Computed values

Cu2Ga2Se3S (C2), (11-1) surface, ending in GaSe2 over Cu and, on the other side, ending in CuGaSeS over Cu
functional: r²SCAN
γ_avg: 0.44 J/m2
tensile surface stress averaged over both faces and all in-plane directions: 0.5 N/m